Compound & Symmetry & Case & Method & Remark & net magnetic moment μ [μ_B/atom] \\
\hline
Mn$_{2}$La$_{3}$N$_{5}$ & Immm, no. 71 & (010) facet, t$_{film}$ = 5.6 Å & GGA-PBEsol & not the ground state & 0.2 \\
honeycomb layered Na$_{3}$SbCo$_{2}$O$_{6}$ & - & (010) facet, t$_{film}$ = 4.5 Å & BLYP & - & 0.5 \\